Computed values

Crystal; Symmetry; System; Functional; Remark; Result
CsSr₂BiO₅; Immm; -; HSE06 hybrid DFT; -; theoretical band gap 2.86 eV
(100) Pd₃In₂Sb surface; Cmcm; 12.2 Å film; DFT (PBEsol); -; surface energy per unit area 1.14 J/m^2
ordered AlP₀.₆₂₅As₀.₃₇₅; Cm; -; r²SCAN+rVV10; doubtful: it includes the strain energy of another functional's geometry; E_form -0.67 eV per atom
Heusler MnFe₂Si; -; Pb at the Mn position (PbMn), 1 in 8; DFT (PBEsol); -; "unit-cell parameter a 5.579 Å; doped-site bond distance d_avg, averaged over the 8 nearest neighbours 2.512 Å; atomic volume change ΔΩ/Ω0 3.273 %"
Hf₃Zr₃GeSi₂; P6̄2m; -; DFT (PBEsol); -; electronic DOS in a window of about ±0.4 eV centered on the Fermi energy 0.673 states/eV per atom
Mg2Cd3S5; Imm2; (100) surface, 8.1 Å film; HSE06 hybrid DFT; -; theoretical minimum direct energy gap 3.284 eV
ordered Mo₀.₅W₀.₅Rh₂; P1̄; -; SevenNet-0 (machine-learned potential); -; E_form -0.32 eV per atom
VWRu₂Ni₄Si₁₀; C2; -; r²SCAN-L; doubtful: it includes the strain energy of another functional's geometry; mixing energy relative to WRuNi₂Si₅ and VRuNi₂Si₅ in the Imm2 structure -5.547 meV per atom
Sr₂AlBiO₆; P2₁/c; neutral Bi vacancy defect (VBi), 40-atom cell; DFT (PBEsol); -; highest spin moment of any atom 0.561 μ_B
Ir3Ru; Fmmm; -; optB88-vdW; -; electronic DOS in a window of about ±0.4 eV centered on the Fermi energy 0.943 states/eV per atom
Ca₂SnBiO₆; R3; neutral antisite Bi on the Ca sublattice (BiCa) (site 1 of 2), 30-atom cell, from the pure elements; r²SCAN+SOC; -; E_f 4.29 eV
La3Au2Ag3; P31m; Pd substituting for Au, 1 in 6; HSEsol; -; electronic DOS in a window of about ±0.4 eV centered on the Fermi energy 0.606 states/eV per atom
(001) Ca₂AgGaN surface; P2₁/m; 22.1 Å film; r2SCAN meta-GGA; -; electronic DOS in a window of about ±0.2 eV centered on the Fermi energy 0.297 states/eV per atom
Cs4La4Bi4SeS; Cmmm; -; HSE06 hybrid DFT; -; electronic DOS in a window of about ±0.4 eV centered on the Fermi energy 0.317 states/eV per atom
L21 TiCu₂Al; -; Ge at the Al position (GeAl), 1 in 8; r2SCAN meta-GGA; -; substitution energy 0.91 eV
ordered Ba₀.₅Sr₀.₅; -; (101̄0)-cut slab, about 11 Å thick, with Eu for the outermost Ba; DFT (PBEsol); -; "electronic DOS in a window of about ±0.2 eV centered on the Fermi energy 1.532 states/eV per atom; spin polarization ratio near the Fermi energy 9.89 %; highest spin moment of any atom 7.195 μ_B"
Rb2PdO2; Immm; S substituting for O, 1 in 14; SevenNet-0+D3(BJ) (machine-learned potential); -; substitution energy 1.17 eV
MgAg2GeTe4; I-42m; (100) surface, 15.8 Å film; DFT (PBEsol); -; surface energy per unit area 0.44 J/m^2
NiAu₂Zn; -; (110)-cut slab, about 8 Å thick, with Pd for the outermost Au; TM; -; theoretical band gap 0.00 eV
LaCu₁₀In; Pmmm; neutral Cu vacancy defect (VCu) (site 5 of 5), 24-atom cell, from the pure elements; HSE06 hybrid DFT; doubtful: it includes the strain energy of another functional's geometry; E_f 0.89 eV
HgBiAs; R3m; -; PET-OMAD-S (machine-learned potential); without LO-TO splitting; maximum zone-center phonon frequency (no LO-TO splitting) 157 cm^-1
(110) Ge₃C₂ surface; Imm2; 4.9 Å film; DFT (PBEsol); -; electronic DOS in a window of about ±0.2 eV centered on the Fermi energy 0.288 states/eV per atom
hafnium monoboride; Cmcm; -; HSE06 hybrid DFT; -; "electronic DOS in a window of about ±0.2 eV centered on the Fermi energy 0.321 states/eV per atom; average vF 6.565 10⁵ m/s"
BeCu₂I₄; I4̄2m; -; HSE06 hybrid DFT; -; electron effective mass m* 0.25 m0